Computed values

HfZrVN3 (P63mc)
functional: GGA-PBEsol
lowest Γ-point phonon frequency excluding acoustic modes (imaginary reported as negative): 58.03 1/cm
ρ_ph(300 K) in the ab plane: 47.86 μΩ cm
c-axis ρ_e-ph at room temperature: 42.94 μΩ cm
e-ph coupling constant: 0.379
average distance an electron travels between collisions at room temperature: 6.341 nm

hexagonal HfTaCS (P-6m2)
functional: vdW-DF2
heat of formation: -1.01 eV atom⁻¹